When an Ir substitutional on Hf ($\mathrm{Ir_{Hf}}$) in baddeleyite-type HfO$_2$ (-2 charge state, S = 1/2, symmetry close to C1) is calculated with PBEsol on HSE06 geometries (remark: this charge is never the stable one), the net spin on all the Hf atoms is 0.01 electrons, the net spin on all the Ir atoms is 0.76 electrons and the net spin on all the O atoms is 0.23 electrons.